Calculated properties

compound	space group	system	experiment	functional	remark	result
GeIr4Si3Zr4	Pm	-1.5% uniaxial strain along [100]	-	r²SCAN	-	maximum first-shell Ge–neighbour separation r_max 2.831 Å; average Poisson strain 0.423 %
C18H12AgS12	P-1	-	-	HSE06+D3(BJ)	without LO-TO splitting	highest phonon wavenumber at q = 0 (without LO–TO splitting) 3141 cm^-1
Pb6SSe4Te	P3m1	-2.4% biaxial strain in the (0001) plane	-	SevenNet-0 (machine-learned potential)	-	volume per atom 30 Å3/atom
W3Se2Te4	P3m1	+1.6% uniaxial strain along [1-100], other dimensions held	-	SCAN	doubtful: the gap is so narrow that the bands may be inverted	directionally averaged hole effective mass (harmonic mean) 0.581 m_e
Pu3Si2	P4/mbm	-	-	LDA	-	density of electronic states g(E) within roughly 0.2 eV on either side of the Fermi level 3.712 states/eV per atom; spin polarization ratio near the Fermi energy 76.42 %; largest on-site spin moment 4.824 μ_B
calcium thiosilicate	P2_1/m	on the lattice of Sr2SiS4	-	HSE06	-	calculated bandgap 3.8 eV
Al2NbTi3	P4/mmm	-	-	revTPSS	-	volume per atom 16 Å3/atom
C4HfSi2Zr	P3m1	+4.5% biaxial strain in the (0001) plane, other dimensions held	-	r²SCAN	-	absorption edge at α = 10 μm⁻¹ 1.456 eV; 589 nm reflectivity 27.59 %; refractive index at 589 nm 2.967; extinction coefficient k at 589 nm 0.807; refractive index at 193 nm 2.146; extinction coefficient k at 193 nm 2.326
CH8N4O4Te	P-1	-2% biaxial strain in the (100) plane	-	r2SCAN+D3(BJ)	-	volume per atom 9 Å3/atom
NiPdRh4Zn6	I4/mmm	-	-	r²SCAN	-	volume per atom 13 Å3/atom
Se4SnTi	P-42c	-	-	LDA	-	volume per atom 27 Å3/atom
tungstic oxide	P6_322	on the lattice of TeO3	unstrained WO3 (P21/c): refractive index 2.3	TASK	-	absorption edge at α = 10 μm⁻¹ 2.841 eV; 589 nm reflectivity 24.52 %; refractive index at 589 nm 2.962; extinction coefficient k at 589 nm 0.000; refractive index at 193 nm 1.221; extinction coefficient k at 193 nm 1.689